Simulation summary

Task: estimate the LDA result for Mg-doped polar orthorhombic Hf0.5Zr0.5O2 (Pca2₁) with Mg on 3.12% of cation sites and charge-compensating vacancies on 1.56% of O sites ((111) film at +1% biaxial strain, one quasi-random Zr16Hf15MgO63 cell, uniform polarization reversal with oxygen crossing the cation planes, through Pbcm) (remark: not checked against measurements).
Answer: polarization switching barrier 151.5 meV per formula unit, E_reversed − E_initial (dopants fixed in place) -0.3 meV per formula unit and P_s along c (ΔP/2) 67.2 μC/cm2

Task: estimate the PBEsol result for polar orthorhombic (Pca21) HfO2 with Ce on 6.25% of the cation sites ((001) film at -3% biaxial strain, one quasi-random Hf30Ce2O64 cell, uniform polarization reversal with the polar and spacer layers swapping roles) (remark: not checked against measurements).
Answer: polarization switching barrier 65.9 meV per formula unit, E_reversed − E_initial (dopants fixed in place) 0.0 meV per formula unit and P_s along c (ΔP/2) 60.2 μC/cm2